Calculated properties

Q: What does r2SCAN ΔSCF on r2SCAN+rVV10 geometries give for a surface Ti atom (bonded to 5 N, and to F of the adsorbate; 0.1 Å above the adsorbate-free surface's top heavy atom; one of 2 alike) beside reacted octafluorocyclobutane (split into C4F6 (on Ti) and 2 × F (on Ti)) on pristine TiN (100) facet (adsorbate coverage of 0.86 per nm²) (remark: its lab check passed, but had no case like this; other products may be lower)?
A: The Ti 2p3/2 core-level shift with respect to the substrate line is 0.83 eV, the Ti 2p3/2 core-level shift excluding final-state screening, relative to the same line of the substrate is 0.80 eV and the screening component of the substrate-referenced titanium 2p3/2 binding-energy shift is 0.03 eV.

Task: estimate the r2SCAN ΔSCF on r2SCAN+rVV10 geometries result for a surface Ti atom (bonded to 8 Si, and to Cl of the adsorbate; level with the adsorbate-free surface's top heavy atom; one of 2 alike) beside reacted TiCl4 (split into Cl3Ti (on Si and Ti) and Cl (on Ti)) on clean (001)-oriented C54 TiSi2 surface (adsorbate coverage of 0.64 per nm²) (remark: its lab check passed, but had no case like this; the thin slab distorts; the surface is metastable, as it has a lower form; other products may be lower).
Answer: Ti 2p3/2 core-level shift with respect to the substrate line 0.72 eV, Ti 2p3/2 core-level shift excluding final-state screening, relative to the same line of the substrate 1.16 eV and screening component of the substrate-referenced titanium 2p3/2 binding-energy shift -0.44 eV